SevenNet-0 (machine-learned potential) predicts that AlTiCo2 [P4/mmm] has a lowest zone-centre optic mode frequency (negative when imaginary) of 102.4 1/cm.
LDA predicts that MgCaSe2 [R-3m] has a Debye temperature ΘD from the average sound velocity of 357.3 K.